[r²SCAN] a-InGaZnO4 (low density, 5.24 g/cc), Zn atom (neighbours O at 1.90, 1.95, 2.03 and 2.30 Å; H at 1.76 Å; nearest metal Ga at 2.90 Å; 1.76 Å from the defect) at interstitial H (charge 0; as H on metal; nearest metals Zn at 1.8 Å, In at 2.7 Å, In at 3.0 Å, Zn at 3.4 Å and Zn at 3.5 Å) (remark: a learned potential made the glass; this form is never the stable one in HSE06): net s spin on the atom (in its PAW sphere) = -0.007 electrons, net p spin on the atom (in its PAW sphere) = 0.030 electrons, net d spin on the atom (in its PAW sphere) = 0.070 electrons
[transition-state theory on optB88-vdW//r2SCAN+rVV10] bare (110) face of molybdenum, reaction Mo(NtBu)2(NMe2)2 → Mo(NtBu)2(NMe2)* + NMe2* (Mo(NtBu)2(NMe2)2 = bis(tert-butylimido)bis(dimethylamido)molybdenum) at a full inhibitor layer of bis(dimethylamino)dimethylsilane (bound by SiMe2(NMe2)2 → SiC6H17N2* + ½ H2; 2.0 per nm²), supercell area 1.54 nm², p_gas = 10 Pa (remark: not checked against measurements; a higher saddle may lie on the way; an unconfirmed saddle; the inhibitors move aside, over an unknown barrier; with estimated vibrations): log10 of the rate constant of the reaction from the adsorbed state in s⁻¹ (250 °C) = -23.7
[r²SCAN] Ce-doped polar orthorhombic HfO2 (Pca2₁) with Ce on 12.5% of cation sites, stress-free, one Hf28Ce4O64 SQS, monodomain, 1 = long axis, 3 = polarization direction with fluorite as the nonpolar reference (remark: not checked against measurements): elastic constant C11 = 351 GPa, elastic constant C22 = 395 GPa, elastic constant C33 = 390 GPa, elastic constant C23 = 137 GPa, elastic constant C13 = 112 GPa, elastic constant C12 = 142 GPa
[r2SCAN-D4//ωB97X-D3(BJ)] the gas-phase dissociative ionization e⁻ + CuCl(OH2) → CuCl + H2O⁺ + 2 e⁻ (remark: not checked against measurements): thermochemical threshold energy at 0 K = 13.70 eV
[transition-state theory on r2SCAN+rVV10] bare (111) face of copper, HfCl4 adsorbed on a full inhibitor layer of methanethiol (bound by MeSH → CH3S* + ½ H2; 6.1 per nm²), 1.48 nm² supercell (remark: not checked against measurements; the inhibitors move aside, over an unknown barrier; with estimated vibrations): Arrhenius activation energy of molecular desorption (250 °C) = 0.96 eV, log10 of the prefactor of molecular desorption in s⁻¹ (250 °C) = 16.8, log10 of the rate constant of molecular desorption in s⁻¹ (150 °C) = 5.3, log10 of the rate constant of molecular desorption in s⁻¹ (250 °C) = 7.5, log10 of the rate constant of molecular desorption in s⁻¹ (350 °C) = 9.0
[r2SCAN ΔSCF on r2SCAN+rVV10 geometries] α-cristobalite SiO2(101) surface with 4.9 Si-CH3 groups per nm², surface C atom (bonded to 3 H, and to O of the adsorbate; 0.9 Å above the adsorbate-free surface's top heavy atom) beside reacted O2 (turned into CH3O2 (with CH3 from the slab, on Si)), adsorbed at a surface density of 0.61 × 10¹⁴ per cm² (remark: its lab check passed, but had no case like this; other products may be lower): core-level C 1s binding energy (from the vacuum level of the adsorbate-free surface, calibrated to one measured line) = 291.53 eV
[HSE06 on r2SCAN geometries] non-crystalline In–Ga–Zn oxide with [In]:[Ga]:[Zn] = 1:3:6, Zn atom (bonded to 4 O at 1.89 to 2.00 Å), undefected host, quenched structure no. 4 (remark: such values missed their lab check; a learned potential made the glass): quadrupole coupling C_Q of ⁶⁷Zn = -27.6 MHz
[HSE06] near-interface V_N, Si3N4 on the polar faces of GaN, 3.9 Å into the GaN from interface 1, the Ga face, (0001), of GaN against Si3N4, total charge +1, reaction: the N vacancy + H2 → 2 H on its cations (remark: one path at one site in one model; not checked against measurements): forward barrier = 0.18 eV, reverse barrier = 2.16 eV, reaction energy (final less initial state) = -1.98 eV
[ωB97M-V//ωB97X-D3(BJ)] gas-phase ion-pair formation e⁻ + P(iPr)Cl2 → PCl2⁻ + iPr⁺ + e⁻ (remark: not checked against measurements): thermochemical threshold energy at 0 K = 8.45 eV
[transition-state theory on HSE06-D3(BJ)//r2SCAN+rVV10 with a ωB97M-V cluster correction] (001)-oriented Si with an otherwise Cl-saturated 2×1 surface reconstruction, reaction SiH3Cl(g) → SiH3* + Cl* (dissociative adsorption) at the two atoms of one dimer (bare Si and bare Si), 2.36 nm² supercell (remark: r2SCAN+rVV10 missed its lab check on barriers): log10 of the rate of crossing the barrier in s⁻¹ (from the gas at 1 Torr, per free site, 600 °C) = 4.1, log10 of the rate of crossing the barrier in s⁻¹ (from the gas at 1 Torr, per free site, 800 °C) = 3.8, log10 of the rate of crossing the barrier in s⁻¹ (from the gas at 1 Torr, per free site, 1000 °C) = 3.6, log10 of the rate constant of crossing the barrier in s⁻¹ (from the adsorbed state, 400 °C) = 9.8, log10 of the rate constant of crossing the barrier in s⁻¹ (from the adsorbed state, 600 °C) = 10.3, log10 of the rate constant of crossing the barrier in s⁻¹ (from the adsorbed state, 800 °C) = 10.7
[rev-vdW-DF2//r2SCAN+rVV10] bare β-Ga2O3(010), reaction GaCl3* + TMEDA(g) → GaCl3(TMEDA)* (TMEDA = tetramethylethylenediamine) at a top Ga atom (originally bonded to 3 O), 1.37 nm² cell (remark: not checked against measurements; a state may be metastable; the surface is metastable, as it has a lower form): reaction energy of the ligand's uptake = -0.83 eV
[optB88-vdW//rev-vdW-DF2] H-transfer step from adsorbed CH2CHCHCH2O to the Ir(211) surface, CH2CHCHCH2O* → CH2CHCHCHO* + H* (remark: not checked against measurements): reaction energy (each species adsorbed separately) = -0.58 eV
[scalar-relativistic LDA] neutral Mg atom interacting with a neutral Cr atom in vacuum, b = 0 trajectory on the lowest electronic state found, as a function of relative translational energy (remark: not checked against measurements): distance of closest approach (at 1000 eV) = 0.4214 Å, distance of closest approach (at 3000 eV) = 0.2722 Å
[RPBE on rescaled r2SCAN geometries] cubic Rh [#225], freestanding (110) thin film (t = 0.67 nm), slab of 5 atomic layers, ordered N adlayer (9.8 atoms/nm²) on the top surface, 300 K, transport along [1-10] (remark: not checked against measurements; functionals differ widely on its moments): ballistic conductance per width = 11.4 G₀/nm, ballistic conductance per cross-sectional area = 1.30 ×10¹⁵ S/m², ratio to the bulk's ballistic conductance per area = 0.576, ratio to the bulk's conductivity (at the same constant relaxation time) = 0.314, ratio to the clean film's ballistic conductance (along the same crystal direction) = 0.765
[transition-state theory on HSE06-D3(BJ)//r2SCAN+rVV10] amorphous Al2O3 film surface with an areal OH density of 7.2/nm², reaction SiH2Cl2 → SiH2Cl* + Cl*, supercell area 1.11 nm², p_gas = 10 Pa (remark: r2SCAN+rVV10 missed its lab check on sticking probabilities; a product has no bond to the surface, and might desorb; includes a surface proton's move; one patch of a glass that a learned potential made; other bonds change too; the product can fall back, so it assumes a further step that takes 1 s; the slab has a lower form; with estimated vibrations): log10 of the net rate per site in s⁻¹, ignoring competing reactions (150 °C) = -1.4, log10 of the net rate per site in s⁻¹, ignoring competing reactions (250 °C) = -3.6, log10 of the net rate per site in s⁻¹, ignoring competing reactions (350 °C) = -5.2, log10 of the net rate per site in s⁻¹, ignoring competing reactions (450 °C) = -6.4
[transition-state theory on HSE06-D3(BJ)//r2SCAN+rVV10] amorphous HfO2 film surface with an areal OH density of 6.7/nm², reaction O-H* + HfCp2Cl2 → O-Hf(C5H5)Cl2* + CpH (HfCp2Cl2 = dichlorobis(cyclopentadienyl)hafnium) at a full inhibitor layer of bis(dimethylamino)dimethylsilane (bound by SiMe2(NMe2)2 + H* → SiC4H12N* + C2H7N; 1.7 per nm²), less one molecule per cell,, supercell area 1.19 nm², p_gas = 10 Pa (remark: not checked against measurements; from a constrained structure, not a true saddle; one patch of a glass that a learned potential made; with estimated vibrations): log10 of the net rate per site in s⁻¹, ignoring competing reactions (150 °C) = -16.8, log10 of the net rate per site in s⁻¹, ignoring competing reactions (250 °C) = -11.4, log10 of the net rate per site in s⁻¹, ignoring competing reactions (350 °C) = -9.2